We ran LC-ωPBE on a Si dangling bond (backed by one Ge, one O and one Si) near the interface of HfO2/SiO2 on Si0.5Ge0.5(001) strained to Si (0.7 Å into the Si0.5Ge0.5 from interface 1, the upper (001) face of Si0.5Ge0.5 against SiO2, total charge 0, reaction: Si• + H2O → Si-OH + H) (remark: one path at one site in one model; the molecule starts bonded to another atom; the released atom ends up bonded, not free; not checked against measurements) and found that its relative energy of the initial state (zero: separated neutral dangling bond and H2O gas molecule) is -1.50 eV.
When a bilayer of α-In2Se3-type In2S3 (fourfold side up) on α-In2Se3-type In2S3 (fourfold side down) in AbBcA BcAaB stacking (stacking sequence read from the bottom up, capital letters denote anions) is calculated with HSE06 on r2SCAN+rVV10 geometries (remark: not checked against measurements), the calculated band gap is 1.91 eV.
When V_O defect in the interface region of a-Al2O3 on a-InGa3Zn2O8 (5.0 Å from interface 2 in a-InGa3Zn2O8, coordinated by 2 Ga and 2 Zn) is calculated with HISS (remark: one site in one model; shallow levels aren't counted; a lower structure may be missing), the stable charge state at the VBM of amorphous InGa3Zn2O8 is 2 e and the stable charge state at the CBM of amorphous InGa3Zn2O8 is 0.00 e.
We ran PBEsol on Sb_5 cluster on the clean TiN(100) surface (no reaction with the surface) (remark: the same calculation in r2SCAN+rVV10 missed its lab check) and found that its energy of the heaped or upright form less the flat-lying form is 0.42 eV.
We ran r2SCAN+rVV10 on W on Mo's site beside a vacancy of S in free-standing monolayer 2H-MoS2 and found that its stable defect charge q (EF = midgap) is 0.00 e.
We ran HSE06 on a defect pair of a boron substitutional on silicon and a copper interstitial defect in low quartz (SiO2) (charge +1, spin 1/2, about C1 symmetry, nucleus: O with 2 Si at 1.65 to 1.66 Å, 2.44 Å from the atom with the most spin) and found that its oxygen-17 hyperfine interaction tensor eigenvalue closest to zero is -14.8 MHz, its intermediate-magnitude principal value of the ¹⁷O hyperfine tensor is -14.9 MHz, its largest-magnitude principal value of the ¹⁷O hyperfine tensor is -33.2 MHz and its core-polarisation term of the isotropic ¹⁷O HFCC is 4.42 MHz.
We ran B3LYP-D4/C-PCM on the first transition state in the aqueous cleavage of the Ge-O bond of Ge(GeH3)3-OGeH3 (a cluster model of germanium's native oxide) by OH⁻ (3 further explicit waters, etchant at 1 mol/L, associative path; at this point: Ge-O forms and H transfer) and found that its interatomic distance r(Ge-O) for the bond to the departing group is 1.868 angstrom, its magnitude of the imaginary vibrational frequency is 859 cm⁻¹, its forming Ge–O bond distance is 2.795 angstrom and its entering group–reaction centre–leaving group angle is 176 degrees.
We ran optB88-vdW//rev-vdW-DF2 on TaH2Cp adsorbed on N-terminated ε-TaN(10-11) (remark: the same calculation in rev-vdW-DF2 missed its lab check) and found that its formation energy (reference species: Ta(s), CH4(g), H2(g)) is 2.04 eV.